DFT results

Q: What does harmonic transition-state theory on r²SCAN+rVV10//rev-vdW-DF2 give for CH$_3$CH$_2$I(ads) → CH$_2$CH$_2$I(ads) + H(ads) on Mo(110) at a N(CH$_3$)$_2$ precoverage of 4.5 nm⁻² (lateral cell area: 1.12 nm²) (remark: the same calculation in rev-vdW-DF2 missed its lab check on clean surfaces' barriers; the layer rearranges into a higher form than its reference, and a lower one may exist; a lower path, on which other bonds change too, may exist; may be too fast, as any rise to the separated fragments isn't counted; a reactant or product has no intact minimum)?
A: The log10(reaction probability per collision from the gas) at 300 °C, site blocking by the layer ignored is -6.2.

Q: What does rev-vdW-DF2//r²SCAN+rVV10 give for the removal of one surface atom as NbCl(g) on initially bare NbN(100), after replacing 2.6 N per nm² by 3 Cl each (0.78 nm² cell) (remark: not checked against measurements; an upper bound)?
A: The E$_{removal}$ (easiest site found, any ligands from the surface) is 7.80 eV.

Task: estimate the r²SCAN result for the 12 non-hydroxyl O atoms (those within 4 Å of the defect) at interstitial H (charge -1; as a hydroxyl; nearest metals Ga at 2.3 Å, Ga at 2.6 Å, In at 2.6 Å, In at 2.9 Å and Ga at 3.1 Å) in amorphous In-Ga oxide (In:Ga = 1:1) (remark: not checked against measurements; a learned potential made the glass; metals trap two of the electrons, and in HSE06 such forms are almost never as stable as charge +1; includes a lasting rearrangement of the glass; without the cell's charged background, about 0.2 eV higher per unit of positive charge).
Answer: average O 1s XPS binding-energy shift (initial-state approximation, referenced to the same atoms without the defect) 0.04 eV

Q: What does rev-vdW-DF2 on r²SCAN+rVV10 geometries give for the system of one F atom and a single unsupported 1H-WSe$_2$ sheet without defects (remark: barely checked against measurements)?
A: The E(host) + E(free atom) − E(host + atom) at the lowest-energy site is 1.94 eV and the ΔE relative to ½ F$_2$, deepest site is -0.77 eV.

Q: What does rev-vdW-DF2//r²SCAN+rVV10 give for MeOH adsorbed on 4H-SiC(000-1), with one H on each top C atom (molecular adsorbate, areal density 1.02 nm⁻²) (remark: not checked against measurements)?
A: The energy of adsorption, negative when adsorption is favorable is -0.21 eV.

Q: What does LAK on r²SCAN geometries give for an O atom (bonded to 2 In and 2 Zn; 3.80 Å from the defect) at an O vacancy (charge +2; the missing O was bonded to 3 In and 1 Zn; nearest metals Zn at 2.2 Å, In at 2.4 Å, In at 2.5 Å, In at 2.6 Å and In at 3.0 Å) in amorphous In-Ga-Zn oxide (In:Ga:Zn = 5:1:3) (remark: such values missed their lab check; a learned potential made the glass; the sign means little, as η is near 1)?
A: The ¹⁷O quadrupole coupling constant (C_Q) is 2.36 MHz.

Task: estimate the HSE06 result for Sn on Si's site next to interstitial Co in diamond cubic Si in Fd-3m (charge +1, spin 1, about C2v symmetry).
Answer: total cobalt spin population 1.81 electrons, total silicon spin population 0.20 electrons and total tin spin population -0.01 electrons

Task: estimate the HSE06 ΔSCF on r²SCAN+rVV10 geometries result for a C atom (in C2H5S; bonded to 3 H and C) of reacted EtSH (split into C2H5S (on Al) and H (on O)) on hydroxylated α-Al$_2$O$_3$(1-102) (4.1 terminal OH/nm², 4.1 bridging OH/nm²) (θ = 0.82 nm⁻²) (remark: its lab check passed, but had no case like this; other products may be lower).
Answer: BE(C 1s) relative to E$_{vac}$ of the surface prior to adsorption (single-line experimental calibration) 289.81 eV